Computed values

Compound  System  Theory  Remark  Result
homogeneous gas-phase protolytic reaction between Hf(CH₃O)₄ and CH₃SH producing Hf(CH₃O)₃(CH₃S) and CH₃OH  -  transition-state theory with Eckart tunneling on PBE0-D3(BJ)//ωB97X-D3(BJ)  the same calculation in ωB97M-V missed its lab check on rates  log10 rate constant (cm3 molecule-1 s-1, 100 °C, high-P limit) -15.5; log10 rate constant (cm3 molecule-1 s-1, 200 °C, high-P limit) -15.2; log10 rate constant (cm3 molecule-1 s-1, 300 °C, high-P limit) -14.9; log10 rate constant (cm3 molecule-1 s-1, 400 °C, high-P limit) -14.7
vapor-phase ligand metathesis of SiH₂ClCH₃ with Al(CH₃)₃ giving SiH₂(CH₃)₂ and Al(CH₃)₂Cl  -  transition-state theory with Eckart tunneling on PW6B95-D3(BJ)//ωB97X-D3(BJ)  not checked against measurements  log10 rate constant (cm3 molecule-1 s-1, 100 °C, high-P limit) -25.2; log10 rate constant (cm3 molecule-1 s-1, 200 °C, high-P limit) -23.0; log10 rate constant (cm3 molecule-1 s-1, 300 °C, high-P limit) -21.6; log10 rate constant (cm3 molecule-1 s-1, 400 °C, high-P limit) -20.6
gas-phase addition pathway from MoOCl₄ + HBr to Mo(OH)BrCl₄  -  transition-state theory with Eckart tunneling on CCSD(T)//ωB97X-D3(BJ)  not checked against measurements; may be far slower at low pressure; its basis overbinds saddles with such heavy atoms, so the barrier is probably too low  log10 rate constant (cm3 molecule-1 s-1, 100 °C, high-P limit) -28.6; log10 rate constant (cm3 molecule-1 s-1, 200 °C, high-P limit) -25.4; log10 rate constant (cm3 molecule-1 s-1, 300 °C, high-P limit) -23.3; log10 rate constant (cm3 molecule-1 s-1, 400 °C, high-P limit) -21.8
reaction BBr₃(g) + SiH₂Cl₂(g) → BBr₂SiHCl₂(g) + HBr(g)  -  transition-state theory with Eckart tunneling on ωB97M-V//ωB97X-D3(BJ)  not checked against measurements  log10 rate constant (cm3 molecule-1 s-1, 100 °C, high-P limit) -36.4; log10 rate constant (cm3 molecule-1 s-1, 200 °C, high-P limit) -31.8; log10 rate constant (cm3 molecule-1 s-1, 300 °C, high-P limit) -28.8; log10 rate constant (cm3 molecule-1 s-1, 400 °C, high-P limit) -26.7
gas-phase ligand exchange via proton transfer VCl₄ + (CH₃)₃CNH₂ → V((CH₃)₃CNH)Cl₃ + HCl  -  transition-state theory with Eckart tunneling on ωB97M-V//ωB97X-D3(BJ)  this method missed its lab check on rates  log10 rate constant (cm3 molecule-1 s-1, 100 °C, high-P limit) -20.1; log10 rate constant (cm3 molecule-1 s-1, 200 °C, high-P limit) -19.0; log10 rate constant (cm3 molecule-1 s-1, 300 °C, high-P limit) -18.2; log10 rate constant (cm3 molecule-1 s-1, 400 °C, high-P limit) -17.7
the gas-phase abstraction Ti(N(CH3)2)2Cl2 + NH2 → Ti(CH3NCH2)(N(CH3)2)Cl2 + NH3  -  transition-state theory with Eckart tunneling on ωB97M-V//ωB97X-D3(BJ)  not checked against measurements  log10 rate constant (cm3 molecule-1 s-1, 100 °C, high-P limit) -15.4; log10 rate constant (cm3 molecule-1 s-1, 200 °C, high-P limit) -15.2; log10 rate constant (cm3 molecule-1 s-1, 300 °C, high-P limit) -15.0; log10 rate constant (cm3 molecule-1 s-1, 400 °C, high-P limit) -14.9
gas-phase ligand exchange via proton transfer TaBr₅ + (CH₃)₃CNH₂ → Ta((CH₃)₃CNH)Br₄ + HBr  -  transition-state theory with Eckart tunneling on r²SCAN-D4//ωB97X-D3(BJ)  the same calculation in ωB97M-V missed its lab check on rates  log10 rate constant (cm3 molecule-1 s-1, 100 °C, high-P limit) -20.2; log10 rate constant (cm3 molecule-1 s-1, 200 °C, high-P limit) -19.3; log10 rate constant (cm3 molecule-1 s-1, 300 °C, high-P limit) -18.6; log10 rate constant (cm3 molecule-1 s-1, 400 °C, high-P limit) -18.1
gas-phase ligand exchange Hf(N(CH3)2)3Cp + Si2H6 → HfH(N(CH3)2)2Cp + CH3N(CH3)SiH2SiH3  -  transition-state theory with Eckart tunneling on ωB97M-V//ωB97X-D3(BJ)  not checked against measurements  log10 rate constant (cm3 molecule-1 s-1, 100 °C, high-P limit) -20.4; log10 rate constant (cm3 molecule-1 s-1, 200 °C, high-P limit) -19.5; log10 rate constant (cm3 molecule-1 s-1, 300 °C, high-P limit) -18.8; log10 rate constant (cm3 molecule-1 s-1, 400 °C, high-P limit) -18.4
gas-phase ligand exchange Ti(N(CH3)2)3Cp + Zn(C2H5)2 → Ti(N(CH3)2)2(C2H5)Cp + Zn(N(CH3)2)(C2H5)  -  transition-state theory with Eckart tunneling on r²SCAN-D4//ωB97X-D3(BJ)  not checked against measurements; part of the path wasn't followed, so the barrier may be higher  log10 rate constant (cm3 molecule-1 s-1, 100 °C, high-P limit) -28.6; log10 rate constant (cm3 molecule-1 s-1, 200 °C, high-P limit) -26.2; log10 rate constant (cm3 molecule-1 s-1, 300 °C, high-P limit) -24.7; log10 rate constant (cm3 molecule-1 s-1, 400 °C, high-P limit) -23.6
homogeneous gas-phase protolytic reaction between SiHCl(OH)₂ and H₂O producing SiH(OH)₃ and HCl  -  transition-state theory with Eckart tunneling on CCSD(T)//ωB97X-D3(BJ)  the same calculation in ωB97M-V missed its lab check on rates  log10 rate constant (cm3 molecule-1 s-1, 100 °C, high-P limit) -23.8; log10 rate constant (cm3 molecule-1 s-1, 200 °C, high-P limit) -21.8; log10 rate constant (cm3 molecule-1 s-1, 300 °C, high-P limit) -20.5; log10 rate constant (cm3 molecule-1 s-1, 400 °C, high-P limit) -19.5
the gas-phase oxygen transfer Ir(C2H4)(acac) + N2O → IrO(C2H4)(acac) + N2  acac: acetylacetonate  transition-state theory with Eckart tunneling on PW6B95-D3(BJ)//ωB97X-D3(BJ)  the same calculation in ωB97M-V missed its lab check on rates; spin-contaminated; needs a change of spin, so may be far slower; strong spin-orbit coupling is left out; a far lower saddle may exist  common logarithm of the limiting high-pressure second-order rate constant in cm³/(molecule·s) at 100 °C via the singlet pathway -13.0; common logarithm of the limiting high-pressure second-order rate constant in cm³/(molecule·s) at 200 °C via the singlet pathway -13.1; common logarithm of the limiting high-pressure second-order rate constant in cm³/(molecule·s) at 300 °C via the singlet pathway -13.2; common logarithm of the limiting high-pressure second-order rate constant in cm³/(molecule·s) at 400 °C via the singlet pathway -13.2
vapor-phase ligand metathesis of WH₂F₄ with AlH₃ giving WH₃F₃ and AlH₂F  -  transition-state theory with Eckart tunneling on PBE0-D3(BJ)//ωB97X-D3(BJ)  not checked against measurements; in ωB97M-V at 300 °C it's limited by collisions, so only an upper bound; part of the path wasn't followed, so the barrier may be higher; overstated, as the saddle lies below the reactants; the pair may be trapped as a complex  log10 rate constant (cm3 molecule-1 s-1, 100 °C, high-P limit) -9.4; log10 rate constant (cm3 molecule-1 s-1, 200 °C, high-P limit) -9.3; log10 rate constant (cm3 molecule-1 s-1, 300 °C, high-P limit) -9.4; log10 rate constant (cm3 molecule-1 s-1, 400 °C, high-P limit) -9.7
gas-phase ligand exchange MoH2(EtCp)2 + SiH2Cl2 → MoH(EtCp)2Cl + SiH3Cl  -  transition-state theory with Eckart tunneling on ωB97M-V//ωB97X-D3(BJ)  not checked against measurements  log10 rate constant (cm3 molecule-1 s-1, 100 °C, high-P limit) -32.5; log10 rate constant (cm3 molecule-1 s-1, 200 °C, high-P limit) -28.9; log10 rate constant (cm3 molecule-1 s-1, 300 °C, high-P limit) -26.6; log10 rate constant (cm3 molecule-1 s-1, 400 °C, high-P limit) -25.0
gas-phase abstraction Rh(EtCp)(cod) + CH3 → Rh(cyclo[CH2CH2CHCHCH2CHCHCH])(EtCp) + CH4  cod: 1,5-cyclooctadiene  transition-state theory with Eckart tunneling on ωB97M-V//ωB97X-D3(BJ)  not checked against measurements  log10 rate constant (cm3 molecule-1 s-1, 100 °C, high-P limit) -17.7; log10 rate constant (cm3 molecule-1 s-1, 200 °C, high-P limit) -16.9; log10 rate constant (cm3 molecule-1 s-1, 300 °C, high-P limit) -16.2; log10 rate constant (cm3 molecule-1 s-1, 400 °C, high-P limit) -15.8
the gas-phase oxidative addition Rh(CH2CHCH2)(CO)2 + N2H4 → Rh(CH2CHCH2)(NH2)2(CO)2  -  transition-state theory with Eckart tunneling on ωB97M-V//ωB97X-D3(BJ)  this method missed its lab check on rates; spin-contaminated; may be far slower at low pressure  log10 rate constant (cm3 molecule-1 s-1, 100 °C, high-P limit) -43.8; log10 rate constant (cm3 molecule-1 s-1, 200 °C, high-P limit) -37.6; log10 rate constant (cm3 molecule-1 s-1, 300 °C, high-P limit) -33.5; log10 rate constant (cm3 molecule-1 s-1, 400 °C, high-P limit) -30.5
the gas-phase protolysis Mo(CH2CHCH2)Cp(CO)2 + HBr → MoCpBr(CO)2 + CH3CHCH2  -  transition-state theory with Eckart tunneling on PW6B95-D3(BJ)//ωB97X-D3(BJ)  the same calculation in ωB97M-V missed its lab check on rates  log10 rate constant (cm3 molecule-1 s-1, 100 °C, high-P limit) -21.7; log10 rate constant (cm3 molecule-1 s-1, 200 °C, high-P limit) -20.0; log10 rate constant (cm3 molecule-1 s-1, 300 °C, high-P limit) -18.8; log10 rate constant (cm3 molecule-1 s-1, 400 °C, high-P limit) -18.0